Within Boltzmann equation in PET-OMat, on a structure that the potential relaxed and DFT didn't, alpha-MnMoO4 [C2/m] (temperature: 300) is found to have an average fractional linewidth Γ/ω at T = 300 K from the phonon BTE with an ML potential of 7.43 %, a coherence fraction κ_C/κ_L at 300 K (MLIP, BTE) of 34.34 %, a Γ_4ph/Γ_total of heat-carrying modes (300 K, BTE, ML potential) of 22.6 % and a MFP below which phonons contribute 50% of κ_lat at 300 K (ML potential, BTE) of 8.8 nm.
Sr₂CuMnO₃S [P4/nmm] was studied in r2SCAN, where its spectrally averaged (400–700 nm) volume-normalised absorption of a small nanosphere in water equals 3.2 μm² per μm³.
Within r2SCAN, GdNi₂ [Fd3̄m] is found to have a volume per atom of 15.2 Å^3/atom.
ordered HgSe₀.₂₅S₀.₇₅ [Pmn2₁] was studied in HSE06, where its theoretical direct band gap equals 0.30 eV.
The (001) surface of InGaBi2 [P-4m2] was studied in r2SCAN+rVV10, where its specific surface energy equals 0.31 J/m2.
Within r2SCAN+rVV10, YSb₃Se₆ [P2₁/m] is found to have a shear elastic modulus of 12 GPa and a Young's modulus E of 32 GPa.
orthorhombic Cu₈SiS₆ was studied in r2SCANh, where its volume per atom equals 15.5 Å^3/atom.
Within the bands' velocities (r2SCAN, with PBEsol's spin-orbit correction), Ta₄MoC₄ [P3m1] (spin-orbit: if heavy) is found to have a r2SCAN plasma energy including any spin-orbit correction of 5.21 eV.
Within DD-r2SCANH with spin-orbit coupling, Mg2Ge3O8 [P4332] is found to have a theoretical band gap of 7.10 eV.
Cs₅Te₃ [I4/m] was studied in G0W0@r2SCAN, with spin-orbit coupling where it matters, at 300 K, where its valence-band density of states mass from G₀W₀ equals 6.13 mₑ.
Within HSE06, Rb4CdBr6 [R-3c] is found to have a theoretical band gap of 4.45 eV.
Within r2SCAN, Er₃AsS₂ [P3̄m1] is found to have a density ρ of 8.32 g/cc, a formation energy with respect to competing phases of 11 meV/atom and an electronic density of states at the Fermi level N(E_F) of 0.33 per eV per atom.
Ge2SeS2 [Cc] was studied in perturbation theory (r2SCAN), where its ε_∞ used in AMSET equals 6.1.
Within r2SCAN, the (021) CeU₃O₈ surface [Cmmm] is found to have a specific surface energy of 0.79 J/m2.
Within Eliashberg theory (on r2SCAN's linear response, with PBEsol's spin-orbit correction), ScRu₄Sn₃ [Im3̄m] (spin-orbit: if heavy) is found to have a superconducting T_c within the isotropic approximation to Eliashberg theory of 0.0 K, a r2SCAN superconducting critical temperature from the anisotropic Eliashberg equations with any spin–orbit coupling (SOC) correction applied of 0.0 K, a λ of 0.08, a logarithmic moment ω_log of the Eliashberg spectral function at the r2SCAN level, after any spin-orbit correction of 18.7 meV, a Sommerfeld constant from r2SCAN with any spin-orbit coupling correction included of 4.48 mJ/(mol K²) and a product λ⟨ω²⟩ of EPC constant and mean square phonon frequency in r2SCAN, with any SOC correction of 37 meV².
Lu4Hf3O12 [P-1] was studied in HSE06, where its theoretical band gap equals 6.20 eV.
Within rev-vdW-DF2, Pd2AuTe6 [P-31m] is found to have a volume per atom of 25.2 Å^3/atom.
Within HSE06, Ba4Fe2S4I5 [I4/m] is found to have a theoretical band gap of 2.47 eV.
Within r2SCAN, the (101̄4) MgZr(BO₃)₂ surface [R3̄] is found to have a specific surface energy of 1.04 J/m2.
Within r2SCAN, Ca₃CdSn₃ [C2/m] is found to have a heat of formation of -0.65 eV/atom.
LiCaN [Pnma] was studied in r2SCAN, where its a-axis lattice thermal conductivity at 300 K (r2SCAN, phonon BTE) equals 8.24 W/(m·K), its κ_ph(300 K) parallel to b from the Peierls–Boltzmann equation at the r²SCAN level equals 11.89 W/(m·K), its c-axis κ_lat at 300 K from first-principles Boltzmann transport (r²SCAN) equals 6.91 W/(m·K), its phonon mean free path at which the normalized cumulative κ_L reaches 0.5 (BTE with r2SCAN, T = 300 K) equals 24.2 nm, its average lattice thermal conductivity κ_L at 300 K without isotope scattering (Boltzmann transport equation, r2SCAN) equals 9.17 W/(m·K) and its four-phonon scattering rate of heat-carrying phonons normalized to their total rate at 300 K (Boltzmann equation, r2SCAN functional) equals 3.6 %.
Hf3GeN [Cmcm] was studied in r2SCAN+rVV10, where its a-axis plasma energy ħω_p equals 4.57 eV, its b-axis plasma energy ħω_p equals 2.46 eV, its c-axis plasma frequency equals 2.92 eV and its maximum plasma frequency over all directions equals 4.57 eV.
Within perturbation theory (r2SCAN), arsenopyrite-type RuSbTe [P2₁/c] is found to have an ε_∞ used in AMSET of 18.4.
the (210) Nb₃Ga₂ surface [P4/mbm] was studied in r2SCAN, where its work function equals 4.22 eV.